Formula & Symmetry & Case & Functional & Result \\
\hline
tetragonal Bi2Ru2SiSr & P4mm & - & r2SCAN meta-GGA & enthalpy of formation -0.3 eV per atom \\
trigonal Cd4Co2S18SnZn11 & P3m1 & - & r2SCAN meta-GGA & ρ 4.36 g/cm^3; formation energy with respect to competing phases 40 meV/atom; cohesive energy per atom 3.22 eV per atom \\
orthorhombic As4MgNi5 & Pmmn & - & r²SCAN+rVV10 & ρ 7.28 g/cm^3; formation energy with respect to competing phases 73 meV/atom; cohesive energy per atom 4.18 eV per atom; electronic DOS g(EF) 0.37 per eV per atom \\
orthorhombic AgK4S4Tl & I222 & - & r2SCAN meta-GGA & volume per atom 29 Å³ per atom \\
cubic LuOs4U & F-43m & - & r2SCAN meta-GGA & magnetization M 0.0 Bohr magnetons per atom \\
rhombohedral Mn4PtRh3 & R-3m & (11-20) facet & r2SCAN meta-GGA & E_surf 1.9 J/m² \\
monoclinic Hf2MgN5Ta & Cm & spin-restricted & r2SCAN meta-GGA & volume per atom 13 Å³ per atom \\
hexagonal C2Cr4GeIn & P6_3/mmc & double counting: fixed, bands: pbesol, kelvin: 600 & PBEsol+DMFT at 600 K with a fixed double counting & share of the density of states projected onto magnetic ions at the poorer gap edge in dynamical mean-field theory (0 if there is no gap or a wide band sets it) 0.00 % \\